[rev-vdW-DF2] Mo(CO)6 adsorbed on Ir(111), with a quarter layer of O in fcc hollows (2×2), coverage 0.98 per nm², intact (remark: partly dissociated, with a bond stretched by over 18%; at best metastable, as a reacted form is lower in r2SCAN+rVV10; a bond of the surface opens): minimum C-Ir distance between adsorbate C and surface Ir = 1.81 angstrom